{"formula": "VW", "sg": "Cmmm", "case": "(100) surface, 4.6 Å film", "xc": "PBEsol", "surface energy γ [J/m²]": 3.83}
{"formula": "BaMgAuZn", "sg": "No. 160", "case": "(11-20) surface plane, 9.4 Å thick film", "xc": "r2SCAN", "surface energy γ [J/m²]": 0.69}